DFT results

trigonal Mg6SeS2Te3 (P31m) / GGA-PBEsol / static dielectric constant 8
Ba2SrCaS4 (P2/m) / GGA-PBEsol / static dielectric constant 14
monoclinic RbNaCuAs (P21/m) / GGA-PBEsol (remark: doubtful) / static dielectric constant 13
NaAu3TiTe4 (P-43m) / GGA-PBEsol (remark: doubtful) / static dielectric constant 12
orthorhombic Al2SiO5 (Cmcm) / GGA-PBEsol / static dielectric constant 11 [expt.: Al2SiO5 (sillimanite, Pnma): static permittivity = 4.8 (radio frequency)]
monoclinic Rb2CaZn2SeS3 (Cm) / r2SCAN+D4 / static dielectric constant 9
orthorhombic Cs4CuAg3O4 (Fmm2) / GGA-PBEsol (remark: doubtful) / static dielectric constant 8
rhombohedral LaAlB2O6 (R-3) / GGA-PBEsol / static dielectric constant 16
Mg2Si2P3As (C2) / r2SCAN+D4 / static dielectric constant 10
cubic ordered Sn0.5Si2.5N4 (F-43m) / GGA-PBEsol / static dielectric constant 14
monoclinic NaLiPb2S3 (Cm) / GGA-PBEsol (remark: doubtful) / static dielectric constant 43
Mg2Zn3S2O3 (P1) / GGA-PBEsol / static dielectric constant 9